Computed values

Task: estimate the OFR2 result for the (11-20) surface of Sr-Zn compound SrZn3 (R-3m) (8.6 Å film).
Answer: electronic DOS in a window of about ±0.2 eV centered on the Fermi energy 0.493 states/eV per atom

Q: What does DFT-LDA give for the (110) surface of hafnium iron boride HfFeB4 (Cmmm) (11.1 Å film)?
A: The electronic DOS in a window of about ±0.2 eV centered on the Fermi energy is 0.473 states/eV per atom.

Task: estimate the r2SCAN meta-GGA result for the Mo-Zn compound Mo2Zn (P-3m1).
Answer: electronic DOS in a window of about ±0.2 eV centered on the Fermi energy 0.344 states/eV per atom and average v_F 5.994 10⁵ m/s

Q: What does r2SCAN meta-GGA give for the (100) surface of Ca-Cu-Al compound Ca3Cu2Al7 (C2/m) (9.0 Å film)?
A: The electronic DOS in a window of about ±0.2 eV centered on the Fermi energy is 0.417 states/eV per atom.

Q: What does r2SCAN meta-GGA give for a (11-20) surface slab of Ba-Cu-Al compound BaCu2Al (about 13 Å thick (on the ordered crystal's own axes)) (remark: doubtful)?
A: The electronic DOS in a window of about ±0.2 eV centered on the Fermi energy is 0.696 states/eV per atom.

Q: What does r2SCAN+D3(BJ) give for a sheet of HfTiTe4 (P2/m) (2 layers)?
A: The electronic DOS in a window of about ±0.2 eV centered on the Fermi energy is 0.270 states/eV per atom.

Q: What does r2SCAN meta-GGA give for a (111) surface slab of Yb-Sn compound YbSn3 (about 11 Å thick)?
A: The electronic DOS in a window of about ±0.2 eV centered on the Fermi energy is 0.389 states/eV per atom.

Q: What does MS-B86bl give for the (10-11) surface of tantalum carbide Ta3C2 (R-3c) (9.0 Å film)?
A: The electronic DOS in a window of about ±0.2 eV centered on the Fermi energy is 0.539 states/eV per atom.

Q: What does HISS give for the Mn-Ga-Al compound Mn3Ga2Al (Cmmm)?
A: The electronic DOS in a window of about ±0.2 eV centered on the Fermi energy is 0.242 states/eV per atom, the spin polarization ratio near the Fermi energy is -17.71 % and the largest atomic spin magnetic moment is 4.017 μB.

Task: estimate the r2SCAN meta-GGA result for the (001) surface of Zr2Nb2C3 (C2/m) (5.3 Å film).
Answer: electronic DOS in a window of about ±0.2 eV centered on the Fermi energy 0.637 states/eV per atom

Task: estimate the optPBE-vdW result for PbTe3 (P4/nmm).
Answer: electronic DOS in a window of about ±0.2 eV centered on the Fermi energy 0.553 states/eV per atom

Q: What does DFT (PBEsol) give for the (11-20) surface of In5N3As2 (R-3m) (6.9 Å film)?
A: The electronic DOS in a window of about ±0.2 eV centered on the Fermi energy is 0.255 states/eV per atom.

Q: What does N12 give for the (10-10) surface of MgAu2AgAl2 (P-3m1) (3.9 Å film)?
A: The electronic DOS in a window of about ±0.2 eV centered on the Fermi energy is 0.350 states/eV per atom.

Q: What does r2SCAN meta-GGA give for the (110) surface of ruthenium aluminum silicide Ru2AlSi (P4/mmm) (6.2 Å film) (remark: doubtful)?
A: The electronic DOS in a window of about ±0.2 eV centered on the Fermi energy is 0.587 states/eV per atom.

Task: estimate the r2SCAN+rVV10 result for the (010) surface of V-Ir compound V9Ir (C2/m) (4.2 Å film).
Answer: electronic DOS in a window of about ±0.2 eV centered on the Fermi energy 1.590 states/eV per atom

Task: estimate the HSE06 hybrid DFT result for a (001) surface slab of silver tin selenide Ag4SnSe5 (about 8 Å thick).
Answer: electronic DOS in a window of about ±0.2 eV centered on the Fermi energy 0.429 states/eV per atom

Task: estimate the HSE06 hybrid DFT result for the Ca-La-Ga compound Ca2LaGa6 (P6/mmm).
Answer: electronic DOS in a window of about ±0.2 eV centered on the Fermi energy 0.396 states/eV per atom

Q: What does r2SCAN meta-GGA give for the Ta-Pd-Cu compound TaPd2Cu (I4/mmm)?
A: The electronic DOS in a window of about ±0.2 eV centered on the Fermi energy is 0.490 states/eV per atom and the average v_F is 2.735 10⁵ m/s.

Q: What does r2SCAN meta-GGA give for the (010) surface of tantalum nickel phosphide TaNiP (Pnma) (3.6 Å film)?
A: The electronic DOS in a window of about ±0.2 eV centered on the Fermi energy is 0.462 states/eV per atom.

Task: estimate the r2SCAN+SOC result for the (110) surface of Ru-Ag-Cu compound Ru2AgCu3 (Amm2) (4.4 Å film).
Answer: electronic DOS in a window of about ±0.2 eV centered on the Fermi energy 0.711 states/eV per atom

Task: estimate the r2SCAN meta-GGA result for K2NaZnF6 (Fm-3m).
Answer: electronic DOS in a window of about ±0.2 eV centered on the Fermi energy 0.843 states/eV per atom

Q: What does HSE06 hybrid DFT give for the barium lanthanum oxide Ba3LaO4 (I4/mmm)?
A: The electronic DOS in a window of about ±0.2 eV centered on the Fermi energy is 0.204 states/eV per atom.

Q: What does HSE06 hybrid DFT give for the Ca-La-Au-Zn compound CaLaAuZn (F-43m)?
A: The electronic DOS in a window of about ±0.2 eV centered on the Fermi energy is 0.581 states/eV per atom and the average v_F is 4.764 10⁵ m/s.

Q: What does DFT (PBEsol) give for Y2C (P-3m1)?
A: The electronic DOS in a window of about ±0.2 eV centered on the Fermi energy is 0.983 states/eV per atom and the average v_F is 2.393 10⁵ m/s.

Q: What does vdW-DF-cx give for the (100) surface of Co-Ag-Al compound CoAgAl2 (I-4m2) (11.0 Å film)?
A: The electronic DOS in a window of about ±0.2 eV centered on the Fermi energy is 0.382 states/eV per atom.

Q: What does r2SCAN meta-GGA give for the (11-20) Hf4GePN2 surface (P-6m2) (8.2 Å film)?
A: The electronic DOS in a window of about ±0.2 eV centered on the Fermi energy is 0.456 states/eV per atom.

Q: What does DFT-LDA give for a (110) film of ScPt2In (about 9 Å thick, with Ga for the outermost In)?
A: The electronic DOS in a window of about ±0.2 eV centered on the Fermi energy is 0.431 states/eV per atom.

Q: What does HISS give for a (010) film of HfCo6Zn5 (about 12 Å thick ({110} on the underlying cubic axes), with In for the outermost Zn)?
A: The electronic DOS in a window of about ±0.2 eV centered on the Fermi energy is 0.257 states/eV per atom.

Q: What does r2SCAN+SOC give for the (001) surface of Zr-Sn compound Zr3Sn (Cmcm) (7.7 Å film)?
A: The electronic DOS in a window of about ±0.2 eV centered on the Fermi energy is 1.282 states/eV per atom.

Task: estimate the HSE06 hybrid DFT result for the (001) surface of Ti3CuGa3 (C2/m) (13.4 Å film).
Answer: electronic DOS in a window of about ±0.2 eV centered on the Fermi energy 0.475 states/eV per atom

Q: What does WC give for the (10-10) surface of yttrium tin carbide Y2SnC (P63/mmc) (9.3 Å film)?
A: The electronic DOS in a window of about ±0.2 eV centered on the Fermi energy is 0.431 states/eV per atom.

Task: estimate the r2SCAN meta-GGA result for the (11-20) surface of vanadium aluminum carbide V2AlC (R3m) (7.2 Å film).
Answer: electronic DOS in a window of about ±0.2 eV centered on the Fermi energy 0.570 states/eV per atom